When FeMn4Ta5 (space group P4/mmm) is calculated with PBEsol, the ΔHf is -0.3 eV per atom. We ran MACE-MPA-0 (machine-learned potential) on a GaPt2Sc2(100) slab (space group Immm) (8.5-Å-thick slab) and found that its surface energy γ is 1.3 J/m^2.